{"formula": "Cu3 S2", "sg": "R32", "xc": "r2SCAN", "lattice constant a [Å]": 5.925, "cell length c [Å]": 7.455, "D_calc [g/cm3]": 5.600, "avg. NN distance rNN [Å]": 2.313, "average distance d_avg from S to the 6 nearest atoms [Å]": 2.363}
{"formula": "NdRhIn2", "sg": "Cmcm", "xc": "SevenNet-l3i5 (machine-learned potential)", "remark": "without LO-TO splitting", "maximum zone-center phonon frequency (no LO-TO splitting) [cm^-1]": 145}
{"formula": "Ge1 O8 Sn1 Zn4", "sg": "C2/m", "xc": "r²SCAN+D3(BJ)", "E_form [eV per atom]": -1.7}
{"formula": "In3 Na3 S4 Se2", "sg": "C2/m", "xc": "HSE06", "remark": "doubtful: it includes the strain energy of another functional's geometry", "mixing energy relative to NaInSe2 and NaInS2 in the P-3m1 structure [meV/atom]": 6.117}